DFT results

Compound  Symmetry  System  Theory  Substitution energy [eV]
WMo$_2$CrN$_4$  P$\bar{6}$m2  P-on-N substitution (next to 3 Mo and 3 W), on 1 of 16 sublattice sites  r2SCAN+rVV10  2.69